{"compound": "amorphous gallium-zinc oxide (1:1 Ga:Zn)", "system": "O atom (bonded to 1 Ga and 2 Zn; 3.58 Å from the defect) at an O vacancy (charge +2; the missing O was bonded to 2 Ga and 2 Zn; nearest metals Ga at 1.9 Å, Zn at 2.2 Å, Zn at 2.3 Å, Ga at 3.3 Å and Zn at 3.6 Å)", "method": "LAK on r2SCAN geometries", "remark": "such values missed their lab check; a learned potential made the glass; includes a lasting rearrangement of the glass", "¹⁷O QCC (C_Q) [MHz]": 4.29}